Formula	Space group	System	Theory	Remark	Result
gas-phase reaction RhI3 → RhI2 + I	-	-	a collision-limit estimate on ωB97M-V//PBE0-D3(BJ) with Lindemann falloff	not checked against measurements; unsure, as CCSD(T) disagrees; a ground state's spin is unsure; the products need a change of spin	log10 of the upper limit to the rate constant in s⁻¹ at 300 °C in 100 Pa of N2 -1.2
magnesium-doped HfO2 in the polar Pca2_1 phase, Mg on 3.12% of cation sites with compensating V_O on 1.56% of O sites	-	(111) epitaxial film, biaxial strain of +1%, alloy modelled by one Hf31MgO63 SQS, spatially uniform switching via a tetragonal structure	GGA-PBEsol	not checked against measurements; the tetragonal structure is distorted	polarisation switching barrier 58.6 meV per formula unit; reaction energy of polarization switching, E_final − E_initial, without dopant rearrangement 7.3 meV per formula unit; ½ΔP on switching, c-axis component 48.3 μC cm⁻²
yttrium-doped HfO2 in the polar Pca2_1 phase, Y on 12.5% of cation sites with compensating V_O on 3.12% of O sites	-	film orientation (111), 0% biaxial strain, Hf28Y4O62 simulation cell, one quasi-random structure	GGA-PBEsol	not checked against measurements	orientationally averaged static dielectric constant, clamped cell 23.7; clamped out-of-plane dielectric constant of the film (static) 23.0; ⟨ε_∞⟩ 4.97; clamped static relative permittivity along a (long axis) 20.4; static relative permittivity ε_r along the b axis at constant strain 24.1; static k value along the polar c axis at fixed strain 26.8
gas-phase reaction Al(CH3CH(CH2)CH3)2I → Al(CH3CH(CH2)CH3)I + CH3CH(CH2)CH3	-	-	r2SCAN+rVV10//PBE0-D3(BJ)	not checked against measurements	ΔH_298K of reaction 294.6 kJ mol⁻¹
the D513 Ni2Al3(11-20) / 7 atomic planes of Ta-terminated rock-salt TaN(111) / D513 Ni2Al3(11-20) junction	-	listed from the bottom up, matched at 4:16:4 surface cells, strained by up to 2.1%, close-packed rows parallel	RPBE	the same calculation in r2SCAN missed its lab check; an idealized interface	W_adh of the upper Ni2Al3 on TaN 3.40 J/m2
gaseous Mo(EtCp)(NO)	-	name: (ethylcyclopentadienyl)(nitrosyl)molybdenum	ωB97M-V//ωB97X-D3(BJ)	-	contribution of molybdenum 5s atomic orbitals to the molecular orbital holding the excess electron in the relaxed anion 36 %; contribution of molybdenum 4d atomic orbitals to the molecular orbital holding the excess electron in the relaxed anion 29 %; contribution of carbon 2p atomic orbitals to the molecular orbital holding the excess electron in the relaxed anion 10 %; contribution of oxygen 2p atomic orbitals to the molecular orbital holding the excess electron in the relaxed anion 10 %; contribution of nitrogen 2p atomic orbitals to the molecular orbital holding the excess electron in the relaxed anion 8 %; contribution from outside the free atoms' occupied shells to the extra electron's orbital in the optimised anion 6 %
α-Al2O3	-	Mo_Al center, charge state +3, free-carrier scattering neglected, defect concentration 1 × 10²⁰ cm⁻³	HSE06 (partly with r2SCAN force constants) + T-matrix and Boltzmann transport	the same calculation in r2SCAN missed its lab check on dopants that give free carriers; the defect's scattering is probably a little low	average defect scattering rate of 2 THz phonons from the force-constant difference alone 1.6 ns⁻¹; average defect scattering rate of 3 THz phonons from the force-constant difference alone 9.9 ns⁻¹; average defect scattering rate of 4 THz phonons from the force-constant difference alone 44 ns⁻¹; average defect scattering rate of 6 THz phonons from the force-constant difference alone 230 ns⁻¹; average defect scattering rate of 8 THz phonons from the force-constant difference alone 210 ns⁻¹; average defect scattering rate of 12 THz phonons from the force-constant difference alone 190 ns⁻¹
bare Mo(110) surface	-	reaction Hf(OtBu)4 → C16H35HfO4* + H* (by C-H scission; Hf(OtBu)4 = tetrakis(tert-butoxo)hafnium), 1.54 nm² supercell	r2SCAN+rVV10	-	C–H separation at the saddle point for the bond that breaks 1.53 Å; lower limit of the transition-state imaginary frequency 1118 cm^-1
adsorbed CH3 on Al-terminated Al3Ta(110)	-	-	RPBE//rev-vdW-DF2	the same calculation in rev-vdW-DF2 missed its lab check	ΔE_ads (negative for stable adsorption) -1.80 eV; formation energy w.r.t. CH4(g) + H2(g) 0.58 eV
GaAl3P4	P-43m	Bi on P's site, an ordered alloy, with the pure elements as reservoirs	r2SCAN with HSE06 band edges	not checked against measurements	defect formation energy E^f for a mid-gap Fermi level 2.19 eV; most stable charge state with the Fermi level at midgap 0.00 e
barium-doped Hf0.5Zr0.5O2 in the polar Pca2_1 phase, Ba on 6.25% of cation sites with compensating V_O on 3.12% of O sites	-	unstressed, one Hf15Zr15Ba2O62 special quasi-random structure, single-domain, long axis labelled 1, positive 3 along the polarization relative to the fluorite parent phase	GGA-PBEsol	not checked against measurements	elastic constant C44 81 GPa; elastic constant C55 74 GPa; elastic constant C66 98 GPa
bare RuAl(110)	-	C atom (bonded to 3 H and N, and to Ru of the surface; one of 4 alike) of intact adsorbed Ta(NMe2)5, coverage 1.00 per nm²	RPBE ΔSCF on r2SCAN+rVV10 geometries	its lab check passed, but had no case like this; at best metastable, as a reacted form is lower	E_B(C 1s) (E_F = 0, calibrated to one experimental line) 285.05 eV
perovskite BaTiO3 with 1 Ga and 1 Nb both substituting for Ti per 8 formula units	-	lowest-energy configuration found, zero stress, space group Cm, pseudocubic axes with a ≤ b ≤ c	GGA-PBEsol	the same calculation in r2SCAN+rVV10 missed its lab check; the cell is polar, so this may be a frozen ferroelectric's response	frequency of the a-polarised soft phonon 122 cm^-1; soft phonon frequency for polarization along b 122 cm^-1; soft TO mode frequency for E ∥ c 167 cm^-1; ratio of the soft-mode dielectric strength to the ionic permittivity along a 0.15; relative contribution of the soft mode to the lattice dielectric constant along b 0.15; proportion of the ionic dielectric response along c arising from the soft phonon 0.19
isolated neutral Pt–Pt diatomic system	-	Φ = V/V_C, with V_C the bare-nucleus Coulomb repulsion, lowest electronic state found	scalar-relativistic r2SCAN	not checked against measurements; lacks spin-orbit coupling, which matters here	Coulomb screening factor for atoms 2 Å apart -4.65e-05; Coulomb screening factor for atoms 2.2 Å apart -8.89e-05
silicon dangling bond back-bonded to three nitrogen atoms near the interface of Si3N4 on polar GaN faces	-	1.0 Å into the amorphous Si3N4 from interface 2, the N face, (000-1), of GaN against Si3N4, total charge +1, reaction: Si-H + H on an anion → bare Si + H2	HISS	one path at one site in one model; the bonds that change differ from those named; not checked against measurements	barrier for the forward reaction 2.02 eV; E_a,rev 0.32 eV; total-energy change from initial to final state 1.70 eV
F⁻ formation from gaseous CF3CHF by electron-induced ion-pair dissociation, leaving a rearranged CF3CH⁺ fragment	-	parent molecule: 1,2,2,2-tetrafluoroethyl radical	r2SCAN-D4//ωB97X-D3(BJ)	not checked against measurements	thermochemical threshold E_th(0 K) 9.46 eV
a-As2Se3	-	reaction As-As + H2O → As-OH + H-As of one molecule with one As-As bond, mean from a sample of 3 typical bonds	PBE0-D3(BJ) on r2SCAN+rVV10 geometries	the same calculation in r2SCAN+rVV10 missed its lab check on reaction energies; a learned potential made the glass; many such bonds gave no path; at some sites the attacked bond doesn't fully break	product-state energy with the free molecule plus empty glass as the zero of energy (negative = more stable) 1.01 eV
an isolated pair of neutral Ni and Rb atoms	-	lowest electronic state found, relative to the separate atoms	scalar-relativistic CCSD(T)	not checked against measurements; less sure, as one determinant describes the pair poorly	potential energy of interaction with the atoms 1.8 Å apart 2.204 eV; potential energy of interaction with the atoms 2 Å apart 0.761 eV
OH-terminated a-WO3 (4.1 OH/nm²) as a model for tungsten native oxide	-	reaction Ru(tmm)(CO)3 → Ru(tmm)(CO)2* + CO (Ru(tmm)(CO)3 = tricarbonyl(trimethylenemethane)ruthenium) at a full inhibitor layer of acetic acid (bound by AcOH + OH* → C2H3O2* + H2O; 3.4 per nm²), less one molecule per cell,, 1.46 nm² supercell	optB88-vdW//r2SCAN+rVV10	not checked against measurements; from a constrained structure, not a true saddle; one patch of a glass that a learned potential made	transition-state energy referenced to the reactants at infinite separation 0.83 eV; activation energy from the adsorbed state 1.78 eV; shift of the transition-state energy by the inhibitor, inhibited less uninhibited surface, each at its best site 0.09 eV
aqueous conversion of [Co(C4H4O4)(H2O)5] (octahedral, quartet, ligand bound by 1 carboxyl O) to [Co(C4H4O4)(H2O)4] (octahedral, quartet, ligand bound by 2 carboxyl O)	-	balanced by liquid water; ligand, in any protonation state: succinate	r2SCAN-D4/SMD//B3LYP-D4 with no outer waters	not checked against measurements	standard Gibbs free energy change at 25 °C 9.9 kJ mol⁻¹
(501)/[010] STGB in C11b WSi2	-	-	r2SCAN + Landauer transport	this method missed its lab check on pure metals' clean boundaries; sensitive to the cell, as the crystal has few channels; may not be converged	AR 8.13 fΩ m²; 1 − T̄ (T̄ = mean electron transmission probability) 51.6 %; Landauer conductance per unit area 0.06348 ×10¹⁵ S/m²
amorphous In2O3	-	In atom (bonded to 6 O; 3.95 Å from the defect) at an O vacancy (charge 0; the missing O was bonded to 3 In; nearest metals In at 1.9 Å, In at 2.4 Å, In at 3.1 Å, In at 3.7 Å and In at 3.8 Å)	r²SCAN	not checked against measurements; a learned potential made the glass; the structure isn't a minimum in HSE06; it may ionize in a larger cell; includes a lasting rearrangement of the glass; with the core hole its sign may differ	initial-state ΔBE(In 1s) vs. the In mean in the defect-free film 0.05 eV; In 1s BE shift (initial state only, same atom, defective minus pristine) -0.03 eV
polar orthorhombic (Pca21) HfO2 with Ba on 3.12% of the cation sites and compensating vacancies on 1.56% of the O sites	-	(001) film at -1% biaxial strain, one quasi-random Hf31BaO63 cell, single domain, axis 1 the long one and 3 along the polarization as counted from fluorite	r²SCAN	not checked against measurements	elastic constant C11 408 GPa; elastic constant C22 384 GPa; elastic constant C33 397 GPa; elastic constant C23 132 GPa; elastic constant C13 120 GPa; elastic constant C12 160 GPa
the gas-phase dissociative ionization e⁻ + SiF4(py) → SiF4⁺ + pyridine + 2 e⁻	-	py: pyridine	B2GP-PLYP-D3(BJ)//ωB97X-D3(BJ)	not checked against measurements	thermochemical threshold E_th(0 K) 15.73 eV